Computed values

At the HSE06 on r²SCAN geometries level, a Ga atom (bonded to 5 O at 1.85 to 2.00 Å) in InGaZnO$_4$ in a low-density amorphous state at 4.75 g/cm³ (quenched structure 1, no defects) (remark: such values missed their lab check; a learned potential made the glass) shows a ⁷¹Ga C_Q of 17.6 MHz.